PBEsol on HSE06 geometries predicts that a zirconium–strontium defect pair (Zr_Hf–Sr_Hf) in monoclinic hafnium oxide (charge -1, spin 1/2, about C1 symmetry, nucleus: Hf with 7 O at 2.03 to 2.28 Å, 3.89 Å from the atom with the most spin) (remark: the isotropic part lacks core polarization) has an A_iso(¹⁷⁷Hf) of 3.77 MHz and a ¹⁷⁷Hf anisotropic hyperfine parameter b (A∥ = a + 2b) of 3.92 MHz.
DD-RSH-CAM predicts that interstitial Cr in YAG (Y3Al5O12) in Ia-3d (remark: a lower state may be missing; a charge may not be stable; the carriers may be the host's own; a further charge may be stable; this method missed its lab check) has an upper limit of the stable charge-state range of 5 e.
r2SCAN on PBEsol geometries gives randomly placed F atoms on N sites in TiN in Fm-3m (2.9 per 100 lattice sites, or 6% of the N sites) a rough proportion of the projected density of states (PDOS) at the Fermi energy due to titanium of 90 %, a rough proportion of the projected density of states (PDOS) at the Fermi energy due to nitrogen of 9 % and a rough proportion of the projected density of states (PDOS) at the Fermi energy due to fluorine of 0.0 %.
HSE06//r2SCAN+rVV10 predicts that initially bare Si(111), with adatoms and rest atoms (2×2), after adsorbing 5.9 HF per nm² (1.53 nm² cell) (remark: a rebuilt layer, which a real surface needn't reach; r2SCAN+rVV10 missed its lab check on level shifts) has a highest occupied state of the slab's upper half relative to the vacuum level of -6.06 eV and a LUMO level of the upper half of the slab relative to vacuum of -4.35 eV.
r2SCAN+rVV10 gives the reaction Si-O + NH3 → Si-NH2 + H-O of one molecule with one Si-O bond in CaMgSi₂O₆ (amorphous) (at one 1.6 Å bond picked as typical, with the attacked Si bonded to 4 O, and the leaving O to 1 Si, 1 Mg and 1 Ca at angles of 118° and 144° to the bond, with the molecule beside it, before it reacts) (remark: a learned potential made the glass; other bonds change too) a Si–O distance (attacked atom to leaving atom) of 1.60 angstrom, a distance of the molecule's nitrogen atom from the attacked silicon atom of 3.09 angstrom, a distance of the transferred hydrogen atom from the molecule's nitrogen atom of 1.03 angstrom and an O(leaving)–H(transferred) distance of 2.44 angstrom.
HSE06 on r2SCAN geometries gives an O atom (bonded to 3 In and 1 Zn; 2.58 Å from the defect) at an O vacancy (charge 0; the missing O was bonded to 1 In, 1 Ga and 2 Zn; nearest metals Ga at 1.7 Å, Zn at 2.0 Å, In at 2.4 Å, Zn at 2.5 Å and Ga at 3.2 Å) in amorphous In-Ga-Zn-O (In:Ga:Zn = 3:2:1) (remark: such values missed their lab check; a learned potential made the glass) a ¹⁷O quadrupolar coupling constant C_Q of -2.96 MHz.
binary-encounter-Bethe (BEB) theory on G0W0 levels//ωB97X-D3(BJ) gives gaseous ZnMeCl (name: chloro(methyl)zinc) (remark: not checked against measurements) a total electron ionization cross section at 12 eV of 0.225 Å², a total electron ionization cross section at 15 eV of 1.36 Å², a total electron ionization cross section at 20 eV of 3.48 Å², a total electron ionization cross section at 30 eV of 6.48 Å², a total electron ionization cross section at 50 eV of 8.96 Å² and a total electron ionization cross section at 70 eV of 9.53 Å².
LAK on r2SCAN geometries gives 4H-SiC (P63mc) with In on 1.56% of the Si sites (7.6×10²⁰ cm⁻³) (periodic array of neutral dopants, site beside 4 C (hexagonal), at the undoped r2SCAN lattice, site symmetry 3m, no spin-orbit coupling) (remark: not checked against measurements; another form is close in energy, and other methods may prefer it; its carriers are neither clearly free nor bound) a mag. moment/dopant of 0.58 μB, an In magnetic moment of 0.05 μB and a contribution of In's neighbours to the magnetic moment of 0.15 μB.
harmonic transition-state theory on r2SCAN+rVV10//rev-vdW-DF2 predicts that Ni(CH₂CHCH)(a) → Ni(a) + CH₂CHCH(a) on the Ni₂Al₃(101̄1) surface terminated by Al (remark: the same calculation in rev-vdW-DF2 missed its lab check on barriers) has a log10(k_f/s⁻¹) at 200 °C of 6.5, a log10(k_f/s⁻¹) at 300 °C of 7.6, a log10(k_f/s⁻¹) at 400 °C of 8.4 and a log10 of the reverse reaction rate per site in s⁻¹ at unit coverages and 300 °C of 10.4.
HSE06//r2SCAN+rVV10 gives the removal of one surface atom as SiCl3(g) on 18.6 Cl/nm² adsorbed on the initially bare 4H-SiC (112̄0) surface (1.07 nm² slab cell) (remark: not checked against measurements; a rebuilt layer, which a real surface needn't reach; an upper bound) a lowest removal energy found among the sites, with any ligands supplied by the surface of -0.13 eV.
r2SCAN + Kubo-Greenwood on PBEsol geometries gives randomly distributed Hf_Al substitutional defects in tetragonal copper dialuminide in I4/mcm (4% of Al sites, equivalent to 2.9 per 100 total lattice sites, no thermal vibrations, isotropic average) (remark: many defects may have changed form on relaxing) a ρ_0 of 28.9 μΩ-cm and a residual resistivity per unit defect concentration of 10 μΩ cm per % of sites.
ωB97M-V/SMD//B3LYP-D4 gives the first transition state in the aqueous cleavage of the Si-C bond of Si(OH)F2-CH2SiH3 (a cluster model of SiC or SiCO) by water (helped by NH3) (3 further explicit waters, etchant at 1 mol/L, associative path; at this point: Si-O forms and H transfer) a Wiberg bond index of the Si–C bond to the leaving group of 0.79, an intrinsic atomic orbital partial charge on the central silicon atom of 1.89 e, a leaving-carbon IAO charge of -1.12 e and a Wiberg bond index of the forming Si–O bond of 0.25.
HSE06 gives a silicon–molybdenum defect pair (Si_In–Mo_In) in c-indium oxide (charge +2, spin 1, on the In site with 6 O at a mean 2.19 Å and the In site with 6 O at a mean 2.19 Å, about C1 symmetry, nucleus: In with 6 O at 2.13 to 2.29 Å, 3.34 Å from the atom with the most spin) (remark: the isotropic part lacks core polarization) an A_iso(¹¹⁵In) of 115 MHz and an axial component of the ¹¹⁵In hyperfine tensor, (A∥ − a_iso)/2 of 2.30 MHz.
HISS predicts that copper on the silicon site in zincblende Si₀.₅Ge₀.₅ (ordered alloy, total magnetic moment 1 μB for q = 0 and 0 μB for q = -1) (remark: the spin is unsure; a lower electronic state was found; the carrier changes its orbital on the way; such barriers missed their lab check, and real ones can be far lower) has a Marcus barrier for hole capture in charge state -1 of 0.08 eV.
r2SCAN+rVV10 predicts that the reaction La* + 3 Cl* + Htfac(g) → La vacancy + LaCl2(tfac)(g) + HCl(g) (tfac = trifluoroacetylacetonate) at a top La atom (originally bonded to 8 Cl) on LaCl₃(101̄0) surface (1.96 nm² slab cell) (remark: this method missed its lab check on which materials etch) has an overall reaction energy per removed atom of 4.39 eV.
one-shot HSE06 on r2SCAN+rVV10 orbitals and geometries predicts that an unsupported 7-cation-layer slab model of the (0001) surface of α-Al₂O₃ (corundum, R3̄c) (bare (2×2) cell, 1 Sc_Al per 78 Å², dopants in the outermost cation layer, indexed on a 4.8 × 4.8 × 13.0 Å cell) (remark: not checked against measurements) has a solution energy (taking up bixbyite Sc2O3 and giving off corundum) of 0.566 eV per Sc.
r2SCAN+rVV10 gives a wurtzite-phase Al₀.₇₅Y₀.₂₅N (0001) layer between two grounded N-terminated HfN (111) contacts (8 cation monolayers, alloy ordered with zigzag chains of the minor cation, misfit taken up by straining the rocksalt HfN, atomically abrupt interfaces, no domain walls, numbering starts at the interface with negative polarization charge) (remark: not checked against measurements; an electrode reconstructed) a cation–anion polar displacement along the film normal in cation plane 1 of 0.41 angstrom, a cation–anion polar displacement along the film normal in cation plane 2 of 0.54 angstrom, a cation–anion polar displacement along the film normal in cation plane 3 of 0.56 angstrom, a cation–anion polar displacement along the film normal in cation plane 4 of 0.55 angstrom, a cation–anion polar displacement along the film normal in cation plane 5 of 0.55 angstrom and a cation–anion polar displacement along the film normal in cation plane 6 of 0.56 angstrom.
r2SCAN on r2SCAN+rVV10 geometries predicts that an O atom (in C4H10AlO3; bonded to H and O; donating an H bond to O) of the adsorbed product of the step O-AlEt2* + O3 → O-AlEt(CH2CH2-OOOH)* (earlier: AlEt3 monomer binds at O-H and loses Et as C2H6) on SiO₂(101) (α-cristobalite, single SiOH: 4.9 nm⁻²) (θ = 0.61 nm⁻²) (remark: the product may have lower forms; less sure, as electrons probably drifted into a level that the hole pulls down) has a net Bader charge of the core-ionized oxygen atom, core-hole charge included of -0.42 e and an extra electrons in the adsorbate's Bader volumes with the core hole relative to the ground state (overestimate of charge transfer) of 0.10.
HSE06 gives In on Hf's site near the interface of amorphous HfO2 on amorphous In3GaZn2O8 (0.7 Å into the amorphous HfO2 from interface 2, at a site bonded to 8 O) (remark: one site in one model) a net spin magnetic moment in charge state 0 of 1 μB, a length of the shortest bond formed by the In atom, with O, charge state 0 of 2.087 angstrom, a Q(In) from IAO analysis, charge state 0 of 1.16 e and a largest atomic Hirshfeld spin population, on O, charge state 0 of 0.71 μB.
finite-field PBEsol predicts that those unreacted N-H bonds that were held in place (6 per cell) around the step N-H* + SiMe3(NMe2) → N-SiMe3* + HNMe2 on amorphous Si3N4 with 4.3 NH2 and 4.3 NH per nm² (1.2 nm² cell) (remark: not checked against measurements; one small patch, and a learned potential made the glass; the product may have lower forms; each bond is taken as a local mode) has a total infrared stretching intensity after the reaction step, polarised perpendicular to the surface of 83 km/mol.
r²SCAN predicts that Ni3Si in Pm-3m (L12 structure, in shear on (111) along [11-2], other stresses relaxed) (remark: past the first instability in r2SCAN) has a Cauchy shear stress at 7% shear strain of 5.91 GPa, a Cauchy shear stress at 10.5% shear strain of 7.64 GPa, a Cauchy shear stress at 14% shear strain of 8.66 GPa, a Cauchy shear stress at 14.9% shear strain of 8.82 GPa, a Cauchy shear stress at 15.8% shear strain of 8.85 GPa and a Cauchy shear stress at 17.5% shear strain of 8.70 GPa.
LAK on r2SCAN geometries predicts that a Ga atom (bonded to 5 O; to 4 O without the defect; 2.32 Å from the defect) at interstitial H (charge +1; as a hydroxyl; nearest metals Ga at 2.3 Å, Ga at 2.3 Å, Ga at 2.5 Å, Ga at 3.3 Å and Ga at 3.3 Å) in amorphous gallium-zinc oxide (5:1 Ga:Zn) (remark: such values missed their lab check; a learned potential made the glass) has a C_Q (e²qQ/h) of ⁷¹Ga of 15.8 MHz.
r²SCAN gives an O atom (bonded to 3 In; 2.57 Å from the defect) at an O vacancy holding two H (charge 0; as two H on metals; the missing O was bonded to 3 In and 1 Ga; nearest metals Ga at 1.8 Å, In at 2.3 Å, In at 2.4 Å, In at 2.5 Å and In at 3.6 Å) in amorphous In-Ga-Zn-O (In:Ga:Zn = 10:1:1) (remark: such values missed their lab check; a learned potential made the glass; includes a lasting rearrangement of the glass) a ¹⁷O quadrupolar coupling constant C_Q of 4.71 MHz and a η (EFG) of 0.34.
TASK on r2SCAN+rVV10 geometries predicts that a shorted capacitor of wurtzite AlN (0001) between Pd(001) electrodes (8 cation planes thick, fcc Pd strained to fit the film, abrupt single-domain model) (remark: not checked against measurements) has a through-thickness electric field in the film (positive along P, negative against it) of -3.1 MV/cm.